SrGaSi [I41md, No. 109], neutral vacancy on the Ga sublattice, 30-atom cell, from the pure elements by DFT-PBEsol → defect formation energy 1.2 eV
CoNb3S6 [P6322, No. 182], Zr dopant on a Nb site (site 1 of 2), 1 in 12 by DFT-PBEsol → N(E) within ~0.4 eV of EF 0.484 states/eV per atom